1. orthorhombic Nb3Al5 (space group Pmmm): DFT-PBE D(E) averaged from about 0.4 eV below to about 0.4 eV above EF 0.517 states/eV per atom
2. orthorhombic PdSe2 (space group Pbca), neutral antisite Se on the Pd sublattice (SePd), 24 atoms per supercell: rVV10 D(E) averaged from about 0.4 eV below to about 0.4 eV above EF 0.567 states/eV per atom
3. Ca2SnPCl3 (space group P4/mmm): DFT-PBEsol D(E) averaged from about 0.4 eV below to about 0.4 eV above EF 0.116 states/eV per atom
4. monoclinic PtPdGe2 (space group P21), neutral antisite Pt on the Ge sublattice (PtGe) (7-fold site), 32 atoms per supercell: DFT-PBEsol D(E) averaged from about 0.4 eV below to about 0.4 eV above EF 0.362 states/eV per atom